r2SCAN+U run on SrCaCr(PO4)2 (P-1, no. 2) finished: free path beyond which half of the heat is carried at 300 K by the Boltzmann equation in r2SCAN+U = 13.6 nm, share of the heat-carrying phonons' scattering that is by four-phonon collisions at 300 K by the Boltzmann equation in r2SCAN+U = 14.0 %
r2SCAN+U run on SrCu(SeO3)2 (C2/c, no. 15) finished: free path beyond which half of the heat is carried at 300 K by the Boltzmann equation in r2SCAN+U = 14.4 nm, share of the heat-carrying phonons' scattering that is by four-phonon collisions at 300 K by the Boltzmann equation in r2SCAN+U = 11.5 %
r2SCAN+U run on MgFeVMo3O14 (P21) finished: free path beyond which half of the heat is carried at 300 K by the Boltzmann equation in r2SCAN+U = 10.0 nm, share of the heat-carrying phonons' scattering that is by four-phonon collisions at 300 K by the Boltzmann equation in r2SCAN+U = 33.4 %, share of the lattice thermal conductivity in r2SCAN+U at 300 K that is left in grains of 50 nm = 86.6 %
r2SCAN+U run on NiSeO4 (Cmcm, no. 63) finished: free path beyond which half of the heat is carried at 300 K by the Boltzmann equation in r2SCAN+U = 38.4 nm, share of the heat-carrying phonons' scattering that is by four-phonon collisions at 300 K by the Boltzmann equation in r2SCAN+U = 4.2 %, rise in the lattice thermal conductivity in r2SCAN+U at 300 K with one isotope of each element = 1.6 %